First-principles data

| compound | system | theory | remark | C_Q(⁷¹Ga) [MHz] |
|---|---|---|---|---|
| amorphous InGaZnO4 generated with a cooling rate of 3 K/ps | Ga atom (bonded to 4 O; 2.70 Å from the defect) at interstitial H (charge +1; as a hydroxyl; nearest metals In at 2.6 Å, Zn at 2.6 Å, In at 2.6 Å, Ga at 2.7 Å and Zn at 2.9 Å) | LAK on r2SCAN geometries | such values missed their lab check; a learned potential made the glass; includes a lasting rearrangement of the glass | 16.6 |